Calculated properties

harmonic transition-state theory on rev-vdW-DF2 predicts that Ta(NH<sub>2</sub>)(HI)I<sub>3</sub>* dissociation into Ta(NH<sub>2</sub>)I<sub>3</sub>* + HI* on the nitrogen-terminated (10-11) surface of ε-TaN (remark: this method missed its lab check on barriers; further bonds break past the saddle) has a log10 of the forward rate constant in s⁻¹ (200 °C) of 10.4, a log10 of the forward rate constant in s⁻¹ (300 °C) of 10.8, a log10 of the forward rate constant in s⁻¹ (400 °C) of 11.1 and a log10 of the backward rate constant in s⁻¹ (300 °C, per site at unit coverages) of 0.3.
harmonic transition-state theory on rev-vdW-DF2 gives the surface reaction CH<sub>3</sub>NC(CH<sub>3</sub>)NCH_ads → CH<sub>3</sub>NC(CH<sub>3</sub>)NC_ads + H_ads on single-crystal Ru(0001) (remark: this method missed its lab check on barriers) a log10 of the forward rate constant in s⁻¹ (200 °C) of 7.9, a log10 of the forward rate constant in s⁻¹ (300 °C) of 8.8, a log10 of the forward rate constant in s⁻¹ (400 °C) of 9.4 and a log10 of the backward rate constant in s⁻¹ (300 °C, per site at unit coverages) of 7.3.
harmonic transition-state theory on optB88-vdW//rev-vdW-DF2 gives the reaction Ti(N(CH3)2)* → Ti(CH3NCH2)* + H* on Si/Ti-terminated C54-TiSi2(131) (axes a < b < c) (remark: the same calculation in rev-vdW-DF2 missed its lab check on barriers; the barrier may be too low, as DFT didn't follow the whole path) a log10 of the forward rate constant in s⁻¹ (200 °C) of 7.1, a log10 of the forward rate constant in s⁻¹ (300 °C) of 8.0, a log10 of the forward rate constant in s⁻¹ (400 °C) of 8.7 and a log10 of the backward rate constant in s⁻¹ (300 °C, per site at unit coverages) of 9.6.
harmonic transition-state theory on r²SCAN+rVV10//rev-vdW-DF2 gives the reaction CCCCC* → CCC* + C2* on Rh(211) (remark: the same calculation in rev-vdW-DF2 missed its lab check on barriers; the slab's lower magnetic state isn't used) a log10 of the forward rate constant in s⁻¹ (200 °C) of 2.9, a log10 of the forward rate constant in s⁻¹ (300 °C) of 4.7, a log10 of the forward rate constant in s⁻¹ (400 °C) of 6.1 and a log10 of the backward rate constant in s⁻¹ (300 °C, per site at unit coverages) of -3.3.
harmonic transition-state theory on rev-vdW-DF2 gives the elementary step MoOCl<sub>3</sub>* + B* → MoOCl<sub>2</sub>* + BCl* on Mo(110) (remark: this method missed its lab check on barriers; only an estimate, as no saddle converged) a log10 of the forward rate constant in s⁻¹ (200 °C, per site at unit coverages) of 1.6, a log10 of the forward rate constant in s⁻¹ (300 °C, per site at unit coverages) of 3.7, a log10 of the forward rate constant in s⁻¹ (400 °C, per site at unit coverages) of 5.2 and a log10 of the backward rate constant in s⁻¹ (300 °C, per site at unit coverages) of 5.8.
harmonic transition-state theory on r²SCAN+rVV10//rev-vdW-DF2 gives Al(C<sub>2</sub>H<sub>5</sub>)Cl* → AlCl* + C<sub>2</sub>H<sub>5</sub>* on Al-terminated Al<sub>3</sub>Ti(110) (remark: the same calculation in rev-vdW-DF2 missed its lab check on barriers) a log10 of the forward rate constant in s⁻¹ (200 °C) of 8.2, a log10 of the forward rate constant in s⁻¹ (300 °C) of 8.9, a log10 of the forward rate constant in s⁻¹ (400 °C) of 9.4 and a log10 of the backward rate constant in s⁻¹ (300 °C, per site at unit coverages) of 12.8.
harmonic transition-state theory on rev-vdW-DF2 predicts that the reaction Co(Cp)* + O* → Co* + cyclo[CH(O)CHCHCHCH]* on Co(0001) (remark: this method missed its lab check on barriers; the saddle is only one stage's, and another may be higher; a lower path, on which other bonds change too, may exist; DFT didn't follow the whole path) has a log10 of the forward rate constant in s⁻¹ (200 °C, per site at unit coverages) of -10.7, a log10 of the forward rate constant in s⁻¹ (300 °C, per site at unit coverages) of -6.8, a log10 of the forward rate constant in s⁻¹ (400 °C, per site at unit coverages) of -4.0 and a log10 of the backward rate constant in s⁻¹ (300 °C, per site at unit coverages) of 4.9.
harmonic transition-state theory on r²SCAN+rVV10//rev-vdW-DF2 gives the reaction SiHCl* → SiH* + Cl* on Ir(111) (remark: the same calculation in rev-vdW-DF2 missed its lab check on barriers) a log10 of the forward rate constant in s⁻¹ (200 °C) of 11.1, a log10 of the forward rate constant in s⁻¹ (300 °C) of 11.4, a log10 of the forward rate constant in s⁻¹ (400 °C) of 11.6 and a log10 of the backward rate constant in s⁻¹ (300 °C, per site at unit coverages) of 8.6.
harmonic transition-state theory on optB88-vdW//rev-vdW-DF2 predicts that the reaction star-C4* → CCC* + C* on Ni/Si-terminated NiSi(111) (star-C4: three bare carbon atoms around a fourth) (remark: the same calculation in rev-vdW-DF2 missed its lab check on barriers; the surface itself rearranges) has a log10 of the forward rate constant in s⁻¹ (200 °C) of 0.3, a log10 of the forward rate constant in s⁻¹ (300 °C) of 2.7, a log10 of the forward rate constant in s⁻¹ (400 °C) of 4.3 and a log10 of the backward rate constant in s⁻¹ (300 °C, per site at unit coverages) of -5.2.
harmonic transition-state theory on optB88-vdW//rev-vdW-DF2 gives scission of surface-bound CF<sub>3</sub>C(O)<sub>2</sub>CHC(CF<sub>3</sub>)O into surface-bound CHC(CF<sub>3</sub>)O and CF<sub>3</sub>C(O)O on Cu(111) (remark: the same calculation in rev-vdW-DF2 missed its lab check on barriers) a log10 of the forward rate constant in s⁻¹ (200 °C) of 5.8, a log10 of the forward rate constant in s⁻¹ (300 °C) of 7.2, a log10 of the forward rate constant in s⁻¹ (400 °C) of 8.1 and a log10 of the backward rate constant in s⁻¹ (300 °C, per site at unit coverages) of 2.6.
harmonic transition-state theory on r²SCAN+rVV10//rev-vdW-DF2 gives Nb(CH<sub>3</sub>)<sub>2</sub>Cl<sub>2</sub>(ads) → Nb(CH<sub>3</sub>)<sub>2</sub>Cl(ads) + Cl(ads) on Si-terminated NbSi<sub>2</sub>(10-12) (remark: the same calculation in rev-vdW-DF2 missed its lab check on barriers; the surface itself rearranges; the barrier may be far too high, as the path may not begin at the reactant's lowest pose) a log10 of the forward rate constant in s⁻¹ (200 °C) of 4.5, a log10 of the forward rate constant in s⁻¹ (300 °C) of 6.0, a log10 of the forward rate constant in s⁻¹ (400 °C) of 7.0 and a log10 of the backward rate constant in s⁻¹ (300 °C, per site at unit coverages) of -0.4.
harmonic transition-state theory on optB88-vdW//rev-vdW-DF2 gives OSiO(ads) → SiO(ads) + O(ads) on Al-terminated Al<sub>3</sub>Ta(110) (remark: the same calculation in rev-vdW-DF2 missed its lab check on barriers; the surface itself rearranges; only an estimate, as no saddle converged) a log10 of the forward rate constant in s⁻¹ (200 °C) of 7.6, a log10 of the forward rate constant in s⁻¹ (300 °C) of 8.7, a log10 of the forward rate constant in s⁻¹ (400 °C) of 9.4 and a log10 of the backward rate constant in s⁻¹ (300 °C, per site at unit coverages) of 13.1.
harmonic transition-state theory on optB88-vdW//rev-vdW-DF2 gives the CH<sub>3</sub>CNCH<sub>3</sub>* → CH<sub>3</sub>NCCH<sub>2</sub>* + H* step on ruthenium/silicon-terminated CsCl-type RuSi(110) (remark: the same calculation in rev-vdW-DF2 missed its lab check on barriers) a log10 of the forward rate constant in s⁻¹ (200 °C) of 1.7, a log10 of the forward rate constant in s⁻¹ (300 °C) of 3.3, a log10 of the forward rate constant in s⁻¹ (400 °C) of 4.5 and a log10 of the backward rate constant in s⁻¹ (300 °C, per site at unit coverages) of 8.8.
harmonic transition-state theory on r²SCAN+rVV10//rev-vdW-DF2 predicts that the reaction Ni(dmap)2* + O* → Ni(CH3N(CH2)CH2CH(CH3)O)(dmap)* + OH* on Ni(111) (dmap: 1-dimethylamino-2-propoxide) (remark: the same calculation in rev-vdW-DF2 missed its lab check on barriers) has a log10 of the forward rate constant in s⁻¹ (200 °C, per site at unit coverages) of 1.2, a log10 of the forward rate constant in s⁻¹ (300 °C, per site at unit coverages) of 3.2 and a log10 of the forward rate constant in s⁻¹ (400 °C, per site at unit coverages) of 4.7.
harmonic transition-state theory on optB88-vdW//rev-vdW-DF2 predicts that the reaction CN* → C* + N* on Si-terminated IrSi(011) (axes b < a < c) (remark: the same calculation in rev-vdW-DF2 missed its lab check on barriers; the barrier may be too low, as DFT didn't follow the whole path) has a log10 of the forward rate constant in s⁻¹ (200 °C) of -19.1, a log10 of the forward rate constant in s⁻¹ (300 °C) of -13.5, a log10 of the forward rate constant in s⁻¹ (400 °C) of -9.6 and a log10 of the backward rate constant in s⁻¹ (300 °C, per site at unit coverages) of 5.8.
harmonic transition-state theory on rev-vdW-DF2 gives Ru–H bond cleavage in adsorbed RuH, leaving Ru* and H*, on RuAl(100) with Al termination (remark: this method missed its lab check on barriers) a log10 of the forward rate constant in s⁻¹ (200 °C) of 5.2, a log10 of the forward rate constant in s⁻¹ (300 °C) of 6.5, a log10 of the forward rate constant in s⁻¹ (400 °C) of 7.4 and a log10 of the backward rate constant in s⁻¹ (300 °C, per site at unit coverages) of 9.0.
harmonic transition-state theory on rev-vdW-DF2 gives the reaction SiCl2I* → SiClI* + Cl* on Si-terminated PtSi(011) (axes b < a < c) (remark: this method missed its lab check on barriers) a log10 of the forward rate constant in s⁻¹ (200 °C) of 9.3, a log10 of the forward rate constant in s⁻¹ (300 °C) of 9.9, a log10 of the forward rate constant in s⁻¹ (400 °C) of 10.3 and a log10 of the backward rate constant in s⁻¹ (300 °C, per site at unit coverages) of 6.0.
harmonic transition-state theory on r²SCAN+rVV10//rev-vdW-DF2 predicts that the reaction TiCl4* + Al* → TiCl3* + AlCl* on Al-terminated γ-TiAl(110) (remark: the same calculation in rev-vdW-DF2 missed its lab check on barriers; the saddle is only one stage's, and another may be higher; DFT didn't follow the whole path; the slab's lower magnetic state isn't used) has a log10 of the forward rate constant in s⁻¹ (200 °C, per site at unit coverages) of 10.1, a log10 of the forward rate constant in s⁻¹ (300 °C, per site at unit coverages) of 10.5 and a log10 of the forward rate constant in s⁻¹ (400 °C, per site at unit coverages) of 10.8.
harmonic transition-state theory on rev-vdW-DF2 gives Al(C<sub>2</sub>H<sub>5</sub>)<sub>2</sub>Br* dissociation into Al(C<sub>2</sub>H<sub>5</sub>)Br* and C<sub>2</sub>H<sub>5</sub>* on the Al/Sc-terminated Al<sub>3</sub>Sc(111) surface (remark: this method missed its lab check on barriers) a log10 of the forward rate constant in s⁻¹ (200 °C) of 6.6, a log10 of the forward rate constant in s⁻¹ (300 °C) of 7.5, a log10 of the forward rate constant in s⁻¹ (400 °C) of 8.2, a log10 of the backward rate constant in s⁻¹ (300 °C, per site at unit coverages) of 7.3 and a log10 of the reaction probability per collision from the gas (300 °C) of 0.0.
harmonic transition-state theory on rev-vdW-DF2 gives CH<sub>3</sub>CHCH(ads) → CH<sub>3</sub>CCH(ads) + H(ads) on Si-terminated TaSi<sub>2</sub>(10-12) (remark: this method missed its lab check on barriers) a log10 of the forward rate constant in s⁻¹ (200 °C) of 6.7, a log10 of the forward rate constant in s⁻¹ (300 °C) of 7.6, a log10 of the forward rate constant in s⁻¹ (400 °C) of 8.3 and a log10 of the backward rate constant in s⁻¹ (300 °C, per site at unit coverages) of 6.7.
harmonic transition-state theory on rev-vdW-DF2 predicts that the reaction HMe-amd* → Me-amd* + H* on Al/Ni-terminated NiAl(110) (HMe-amd: N,N'-dimethylacetamidine, Me-amd: N,N'-dimethylacetamidinate) (remark: this method missed its lab check on barriers) has a log10 of the forward rate constant in s⁻¹ (200 °C) of 10.6, a log10 of the forward rate constant in s⁻¹ (300 °C) of 11.3, a log10 of the forward rate constant in s⁻¹ (400 °C) of 11.8, a log10 of the backward rate constant in s⁻¹ (300 °C, per site at unit coverages) of 5.4 and a log10 of the reaction probability per collision from the gas (300 °C) of 0.0.
harmonic transition-state theory on rev-vdW-DF2 gives the reaction cyclo[CH2CHCHCHCHCH]* → C6H6* + H* on Si-terminated tetragonal MoSi2(112) (remark: this method missed its lab check on barriers) a log10 of the forward rate constant in s⁻¹ (200 °C) of 7.6, a log10 of the forward rate constant in s⁻¹ (300 °C) of 8.8, a log10 of the forward rate constant in s⁻¹ (400 °C) of 9.7 and a log10 of the backward rate constant in s⁻¹ (300 °C, per site at unit coverages) of 5.5.
harmonic transition-state theory on r²SCAN+rVV10//rev-vdW-DF2 predicts that SiHBr<sub>3</sub>* → SiBr<sub>3</sub>* + H* on the Si-terminated tetragonal WSi<sub>2</sub>(112) surface (remark: the same calculation in rev-vdW-DF2 missed its lab check on barriers) has a log10 of the forward rate constant in s⁻¹ (200 °C) of 8.3, a log10 of the forward rate constant in s⁻¹ (300 °C) of 9.0, a log10 of the forward rate constant in s⁻¹ (400 °C) of 9.5, a log10 of the backward rate constant in s⁻¹ (300 °C, per site at unit coverages) of -4.5 and a log10 of the reaction probability per collision from the gas (300 °C) of -3.6.